Q: What does PET-OMat-S+D3(BJ) (machine-learned potential) give for Zn4SSe2Te (space group Amm2, no. 38)?
A: The G_Hill is 25.65 GPa, the E_Hill is 67.32 GPa, the Γ-point frequency of the computational cell's topmost phonon branch is 281.1 cm^-1, the Voigt-Reuss-Hill Poisson ratio ν_VRH is 0.312, the v_L (polycrystal) is 4.259 km s⁻¹ and the S-wave velocity of the polycrystalline material is 2.225 km s⁻¹.

Q: What does DFT-HSE06 give for BaPtZn2Sn (space group I4mm) (remark: without LO-TO splitting)?
A: The maximum zone-center phonon frequency (no LO-TO splitting) is 160 cm^-1.